Computed values

Task: estimate the r2SCAN meta-GGA result for the Ca5Ge3O11 (01-1) surface (space group P-1).
Answer: surface energy 0.80 J/m2